Formula, Symmetry, Theory, Remark, Mixing energy relative to AgSbSe3 and AgSbS3 in the C2/m structure [meV per atom]
Ag2Sb2SeS5, Cm, r2SCAN+D3(BJ), doubtful: it includes the strain energy of another functional's geometry, 7.961